Simulation summary

Q: What does r²SCAN give for MgPt5As in P4/mmm?
A: The resistivity rise at 300 K is 0.35 % per K, the resistivity at 77 K is 3.0 μΩ cm, the resistivity of 8nm wire along best of three axes at 300 K is 34 μΩ cm, the current weighted mean free path at 300 K is 14 nm, the Drude lifetime at 300 K is 17 fs and the electronic thermal conductivity by Wiedemann Franz at 300 K is 48 W/(m K).

Task: estimate the PBEsol+SOC result for IrLaSi in #198.
Answer: resistivity rise at 300 K 0.36 % per K, resistivity at 77 K 17 μΩ cm, resistivity of 8nm wire along best of three axes at 300 K 120 μΩ cm, current weighted mean free path at 300 K 4.8 nm, Drude lifetime at 300 K 12 fs and electronic thermal conductivity by Wiedemann Franz at 300 K 8.2 W/(m K)

Q: What does r²SCAN give for Rh₃YC in #221?
A: The resistivity rise at 300 K is 0.38 % per K, the resistivity at 77 K is 4.1 μΩ cm, the resistivity of 8nm wire along best of three axes at 300 K is 180 μΩ cm, the current weighted mean free path at 300 K is 46 nm, the Drude lifetime at 300 K is 50 fs and the electronic thermal conductivity by Wiedemann Franz at 300 K is 29 W/(m K).

Task: estimate the r²SCAN result for LiPdIn2 in Fm-3m.
Answer: resistivity rise at 300 K 0.35 % per K, resistivity at 77 K 2.0 μΩ cm, resistivity of 8nm wire along best of three axes at 300 K 21 μΩ cm, current weighted mean free path at 300 K 14 nm, Drude lifetime at 300 K 10 fs and electronic thermal conductivity by Wiedemann Franz at 300 K 76 W/(m K)

Q: What does r²SCAN give for Sc₃Se₄ in #12?
A: The resistivity rise at 300 K is 0.37 % per K, the resistivity at 77 K is 5.1 μΩ cm, the resistivity of 8nm wire along best of three axes at 300 K is 55 μΩ cm, the current weighted mean free path at 300 K is 7.5 nm, the Drude lifetime at 300 K is 14 fs and the electronic thermal conductivity by Wiedemann Franz at 300 K is 20 W/(m K).

Q: What does r²SCAN give for Rh₃VTi₄ in #139?
A: The resistivity rise at 300 K is 0.38 % per K, the resistivity at 77 K is 3.7 μΩ cm, the resistivity of 8nm wire along best of three axes at 300 K is 55 μΩ cm, the current weighted mean free path at 300 K is 11 nm, the Drude lifetime at 300 K is 27 fs and the electronic thermal conductivity by Wiedemann Franz at 300 K is 24 W/(m K).

Q: What does PBEsol+SOC give for α-Ce in Fm-3m?
A: The resistivity rise at 300 K is 0.34 % per K, the resistivity at 77 K is 3.4 μΩ cm, the resistivity of 8nm wire along best of three axes at 300 K is 27 μΩ cm, the current weighted mean free path at 300 K is 5.4 nm, the Drude lifetime at 300 K is 14 fs and the electronic thermal conductivity by Wiedemann Franz at 300 K is 45 W/(m K).

Task: estimate the r²SCAN result for Sc₃As₂S in #71.
Answer: resistivity rise at 300 K 0.39 % per K, resistivity at 77 K 1.6 μΩ cm, resistivity of 8nm wire along best of three axes at 300 K 30 μΩ cm, current weighted mean free path at 300 K 12 nm, Drude lifetime at 300 K 16 fs and electronic thermal conductivity by Wiedemann Franz at 300 K 44 W/(m K)

Task: estimate the r²SCAN result for sudburyite (PdSb) in P63/mmc.
Answer: resistivity rise at 300 K 0.34 % per K, resistivity at 77 K 3.1 μΩ cm, resistivity of 8nm wire along best of three axes at 300 K 28 μΩ cm, current weighted mean free path at 300 K 7.6 nm, Drude lifetime at 300 K 7.1 fs and electronic thermal conductivity by Wiedemann Franz at 300 K 50 W/(m K)

Task: estimate the r²SCAN result for SrPt3P in P4/nmm.
Answer: resistivity rise at 300 K 0.34 % per K, resistivity at 77 K 44 μΩ cm, resistivity of 8nm wire along best of three axes at 300 K 190 μΩ cm, current weighted mean free path at 300 K 2.5 nm, Drude lifetime at 300 K 2.0 fs and electronic thermal conductivity by Wiedemann Franz at 300 K 4.1 W/(m K)

Q: What does r²SCAN give for Cu₃Sc₃GeSi₂ in #189?
A: The resistivity rise at 300 K is 0.39 % per K, the resistivity at 77 K is 3.6 μΩ cm, the resistivity of 8nm wire along best of three axes at 300 K is 36 μΩ cm, the current weighted mean free path at 300 K is 16 nm, the Drude lifetime at 300 K is 35 fs and the electronic thermal conductivity by Wiedemann Franz at 300 K is 25 W/(m K).

Task: estimate the PBEsol+SOC result for SnGaNi in #216.
Answer: resistivity rise at 300 K 0.36 % per K, resistivity at 77 K 1.3 μΩ cm, resistivity of 8nm wire along best of three axes at 300 K 18 μΩ cm, current weighted mean free path at 300 K 14 nm, Drude lifetime at 300 K 13 fs and electronic thermal conductivity by Wiedemann Franz at 300 K 96 W/(m K)